## Al(NMe2)3 adsorbed on α-cristobalite SiO2(101) with 2.4 OSiMe3 and 2.4 OH per nm², coverage 0.61 per nm², intact
rev-vdW-DF2//r²SCAN+rVV10 results
remark: not checked against measurements; distant slab atoms move, so it may depend on the cell's size; one of several forms of this termination; counts from the monomer, though the vapour can be largely dimers
electronic adsorption energy ΔE_ads, exothermic negative: -0.79 eV

## AlMe2Cl/Si(100)-(2×1):F with one F on each dimer atom, adsorbed as the whole molecule, 0.85 per square nanometre
CCSD(T)-corrected RPA+rSE//r²SCAN+rVV10 results
remark: not checked against measurements; counts from the monomer, though the vapour can be largely dimers; at best metastable, as a reacted form is lower in r2SCAN+rVV10
electronic adsorption energy ΔE_ads, exothermic negative: -0.87 eV

## SiH3(NEt2) adsorbed on amorphous Al2O3 with 7.2 OH per nm², adsorbed as the whole molecule, 0.90 per square nanometre
r²SCAN+rVV10 results
remark: not checked against measurements; one small patch, and a learned potential made the glass; the surface is metastable, as it has a lower form
electronic adsorption energy ΔE_ads, exothermic negative: -1.21 eV

## W(NtBu)2(NMe2)2 adsorbed on Ru(0001), with a full layer of H in fcc hollows, adsorbed as the whole molecule, 0.63 per square nanometre
r²SCAN+rVV10 results
remark: not checked against measurements
electronic adsorption energy ΔE_ads, exothermic negative: -1.01 eV

## Hf(NMe2)4 adsorbed on fluorinated monoclinic HfO2(001), with 7.6 bridging F per nm², coverage 0.95 per nm², intact
HSE06-D3//r²SCAN+rVV10 results
remark: not checked against measurements; one of several forms of this termination; the surface is metastable, as it has a lower form
electronic adsorption energy ΔE_ads, exothermic negative: -3.55 eV

## N2H4 adsorbed on Mo(111)
r²SCAN+rVV10//rev-vdW-DF2 results
remark: the same calculation in rev-vdW-DF2 missed its lab check
adsorbate binding energy (negative = attractive): -1.61 eV
ΔE_form (ref. NH3(g) and H2(g)): 0.44 eV